| formula | symmetry | case | theory | remark | result |
|---|---|---|---|---|---|
| interstitial Ga in amorphous Ga2O3 | - | E_F = (E_VBM + E_CBM)/2 | DFT (r2SCAN) | not checked against measurements; a learned potential made the glass | most stable charge state 3 e |
| wurtzite AlN | P63mc | Hf on Al's site next to a vacancy of N, charge +1, spin 1/2, about Cs symmetry, nucleus: Al with 4 N at 1.87 to 1.90 Å, 5.34 Å from the atom with the most spin, mean of 2 alike | r²SCAN on HSE06 geometries | rough, as it's sensitive to the k-mesh; the isotropic part lacks core polarization | isotropic ²⁷Al hyperfine coupling a 13.4 MHz; axial ²⁷Al hyperfine coupling b (A∥ = a + 2b) 1.67 MHz |
| the reaction Ta(CH3OH)(CH3O)2(NH2)* → Ta(CH3O)2(NH2)* + CH3OH* on N-terminated ε-TaN(10-11) | - | - | r²SCAN+rVV10//rev-vdW-DF2 | the same calculation in rev-vdW-DF2 missed its lab check | activation barrier from the adsorbed reactant 0.45 eV |
| Ni | Fm-3m | unsupported 0.4-nm-thick nanosheet with (111) faces, made, 2-atomic-layer-thick film | DFT-PBEsol | - | largest atomic magnetic moment 0.69 μB; net sum of the atomic magnetic moments (per 2-atom cell) 1.38 μB |
| hydroxylated MgO(111), with 13.1 bridging OH per nm² | - | recoil ejection of H from the surface, T = 0 K, cell area A = 0.91 nm², outward recoil ⊥ surface, outermost H bound to 1 surface O | r²SCAN molecular dynamics | not checked against measurements; from the kinematics of one elastic head-on hit from behind, so not a sputtering threshold | minimum He ion energy to give the threshold recoil 8.55 eV; minimum Ne ion energy to give the threshold recoil 30.3 eV; minimum Ar ion energy to give the threshold recoil 57.2 eV; minimum Kr ion energy to give the threshold recoil 117 eV; minimum Xe ion energy to give the threshold recoil 182 eV; minimum electron energy to give the threshold recoil 2.52 keV |
| 6-fold site of α-AlF3(01-12) | - | reaction Al* + 3 F* + NMe3(g) → Al vacancy + AlF3(NMe3)(g) at a top Al atom (originally bonded to 6 F), cell area 1.92 nm² | ωB97M-V//r²SCAN+rVV10 | not checked against measurements | overall reaction energy per atom removed 3.46 eV |
| reaction cyclo[C(CH2CH3)CH2CH2CHCH]* → EtCpH* + H* on Al-terminated Ni2Al3(10-11) | - | EtCpH: 1-ethylcyclopentadiene | RPBE//rev-vdW-DF2 | not checked against measurements | reaction energy (each species adsorbed separately) 0.03 eV |
| non-crystalline In–Ga–Zn oxide with [In]:[Ga]:[Zn] = 1:1:2 | - | O atom (bonded to 1 In, 1 Ga and 2 Zn; 3.99 Å from the defect) at interstitial H (charge -1; as H on metal; nearest metals Zn at 1.6 Å, Ga at 1.8 Å, Zn at 2.9 Å, Ga at 3.0 Å and Ga at 3.3 Å) | HSE06 on r²SCAN geometries | such values missed their lab check; a learned potential made the glass; usually not the lowest form at this charge; includes a lasting rearrangement of the glass | quadrupole coupling C_Q of ¹⁷O 3.23 MHz |
| the aqueous cleavage of the Al-N bond of Al(OH)2(H2O)-NHAl(OH)2(H2O) (a cluster model of AlN) by NH2OH (by its O) | - | 3 further explicit waters, etchant at 1 mol/L, a path on which the metal first binds the new group | ωB97M-V/SMD//B3LYP-D4 | this method missed its lab check; the metal has fewer neighbors than in many solids, so may react far more easily than its film; the metal may hold too few waters; ωB97M-V's barriers on metals are below measured ones; forms with a further bridge, which can be much lower, were left out | log10 of the Eyring rate per bond in s⁻¹ (25 °C, 1 mol/L of etchant) 2.3 |
| non-crystalline In–Ga–Zn oxide with [In]:[Ga]:[Zn] = 3:1:1 | - | O atom (bonded to 4 In; 3.13 Å from the defect) at an O vacancy (charge 0; the missing O was bonded to 2 In and 1 Ga; nearest metals In at 1.4 Å, Ga at 1.8 Å, In at 2.9 Å, In at 3.3 Å and Zn at 3.5 Å) | DFT (r2SCAN) | not checked against measurements; a learned potential made the glass; includes a lasting rearrangement of the glass; with the core hole its sign may differ | initial-state O 1s binding-energy shift (relative to its element's mean in the defect-free film) 0.81 eV; initial-state O 1s binding-energy shift (relative to the same atom without the defect) 0.11 eV |
| ZB InP | - | Be-for-In substitution adjacent to an O-for-P substitution (Be_{In}–O_{P}), charge 0, atom: Be with 3 P at 2.14 Å, part of the defect | r²SCAN ΔSCF | such values missed their lab check, which had only other elements; one k-point can split like atoms by about 0.3 eV; functionals differ on Be's initial-state shifts | initial-state part of the Be 1s shift (relative to Be on In's site at charge -1) 0.37 eV; final-state (screening) part of the Be 1s shift (relative to Be on In's site at charge -1) 0.19 eV |
| wurtzite ZnO | P63mc | Te on O's site, net spin 0 μB at charge +4 and 1 μB at charge +3, in a metastable form at charge +3 | HISS | the same atoms are lower as another defect; a lower electronic state was found; one charge is never the lowest (negative U); an unsure charge correction; such values missed their lab check | relaxation energy (charge +4, from the geometry of charge +3) 2.19 eV; relaxation energy (charge +3, from the geometry of charge +4) 1.43 eV |
| monoclinic HfO2 | - | Mg-for-Hf substitution adjacent to a S-for-O substitution (Mg_{Hf}–S_{O}), lowest-energy structure taken separately for each charge | DFT (r2SCAN) | not checked against measurements | relaxation volume (charge -2, Fermi level at the valence band top) 8.0 Å³; relaxation volume (charge -2, Fermi level at the conduction band bottom) 6.3 Å³; slope of the formation energy with tensile biaxial strain in the (001) plane (charge -2, Fermi level at the valence band top) -257 meV/%; slope of the formation energy with tensile strain under uniaxial stress along [100] (charge -2, Fermi level at the valence band top) -104 meV/% |
| rutile SnO2 | P42/mnm | N-for-O substitution (N_{O}), total spin moment of 1 μB in the +4 charge state and 2 μB in the +3 charge state, with a metastable structure in the +4 charge state | HISS | it has rearranged away from the named sites; the same atoms are lower as another defect; one charge is never the lowest (negative U); an unsure charge correction; one vibration describes it poorly; such barriers missed their lab check, and real ones can be far lower | classical capture barrier from the configuration-coordinate curves (hole capture at charge +3) 0.42 eV |
| Al(iPr-amd)Cl2 adsorbed on Al/Cu-terminated η2-CuAl(001) (axes b < c < a) | - | iPr-amd: N,N'-diisopropylacetamidinate | detailed balance with unit sticking on r²SCAN+rVV10//rev-vdW-DF2 | the same calculation in rev-vdW-DF2 missed its lab check on binding energies | log10 of the desorption rate constant in s⁻¹ (200 °C) 0.6; log10 of the desorption rate constant in s⁻¹ (300 °C) 3.9; log10 of the desorption rate constant in s⁻¹ (400 °C) 6.1 |
| cubic In2O3 | - | Ga-for-In substitution adjacent to a N-for-O substitution (Ga_{In}–N_{O}), charge 0, spin 1/2, on the In site with 6 O at a mean 2.19 Å, about C1 symmetry, nucleus: Ga with 4 O at 1.97 to 2.25 Å and 1 N at 2.00 Å, part of the defect, 2.0 Å from the atom with the most spin | PBEsol on HSE06 geometries | - | quadrupole coupling eQVzz/h of ⁶⁹Ga -18.0 MHz; net spin on the atom (in its Voronoi cell) -0.007 electrons |
| AlH(CH3)2* → AlH(CH3)* + CH3* on Al/Sc-terminated Al3Sc(111) with 10.3 Sc/nm² preadsorbed | - | A = 1.16 nm² | RPBE//rev-vdW-DF2 | the program warned about an electronic state; the clean surface's value is doubtful; further bonds break past the saddle | energy of the transition state less that on the clean surface, both relative to the gas -1.13 eV |
| Al(C2H5)3Br adsorbed on Al-terminated D023-ZrAl3(110) | - | - | r²SCAN+rVV10//rev-vdW-DF2 | the same calculation in rev-vdW-DF2 missed its lab check | formation energy (against Al(s), HBr(g), CH4(g) and H2(g)) 2.01 eV |
| amorphous Si2N2O (NH2: 1.7 nm⁻², OH: 3.4 nm⁻², NH: 3.4 nm⁻²) | - | O atom (bonded to Si of the surface) of reacted O2 (split into O (on N) and O (on Si)), surface coverage 0.85 nm⁻² | r²SCAN ΔSCF on r²SCAN+rVV10 geometries | its lab check passed, but had no case like this; one small patch, and a learned potential made the glass; the surface is metastable, as it has a lower form; other products may be lower; less sure, as electrons probably drifted into a level that the hole pulls down | core-level O 1s binding energy (from the vacuum level of the adsorbate-free surface, calibrated to one measured line) 534.58 eV; core-level O 1s binding-energy shift (relative to the substrate's own line) -1.77 eV; final-state (screening) part of the O 1s shift (relative to the substrate's own line) -1.53 eV |
| polar o-Hf0.25Zr0.75O2 with 3.12% of the cations replaced by Mg and 1.56% of the O sites left vacant as compensation | - | zero stress, one Zr24Hf7MgO63 SQS supercell, best unconstrained minimum-energy path found for switching 32 f.u. | DFT (r2SCAN) | not checked against measurements; its saddle is one of uniform reversal | switching barrier 35.5 meV per formula unit |
| clean p(2×2)-reconstructed Si(100) surface with asymmetric dimers | - | band of the symmetric N-C stretch of CH3 bonded to N (mixed with the rock of CH3 bonded to N; the higher in wavenumber of 2 such; 2 modes per cell) at the reacting site after the step HfCp(NMe2)3 → Hf(C5H5)(NMe2)2* + NMe2*, simulation cell of 1.2 nm² | rev-vdW-DF2 | not checked against measurements; the product may have lower forms | infrared intensity (per cell, field normal to the surface) 34 km/mol |
| Ge-Ge bond cleavage by F⁻ in the germanium cluster model Ge(GeH3)(OH)2-GeH3 in water | - | microsolvated by 4 extra waters, 1 mol/L etchant, associative route | ωB97M-V/C-PCM//B3LYP-D4 | this method missed its lab check; the change with temperature is unreliable; ωB97M-V's barriers for Ge and SiGe are far above those from measured etch rates | log10 of the Eyring rate per bond in s⁻¹ (80 °C, 1 mol/L of etchant) -2.8 |
| Ge dangling-bond defect of the Ge_2O≡Ge type near the interface of Al2O3 on Ge(001) | - | 0.3 Å into the Ge from interface 2, the lower (001) face of Ge against Al2O3, total charge 0, reaction: Ge-H → H in one of that atom's back bonds | r²SCAN + transition-state theory with a kT/h prefactor | one path at one site in one model; not checked against measurements | log10 of the zero-point-corrected forward rate per second (at 125 °C) 1.6; log10 of the zero-point-corrected forward rate per second (at 400 °C) 6.4 |
| Y_W with adjacent adsorbed H in monolayer 2H-WS2 without substrate | - | - | dielectric-dependent range-separated hybrid r²SCAN | - | most stable charge with Fermi level in mid gap -1 e; highest stable charge 1 e; lowest stable charge -2 e |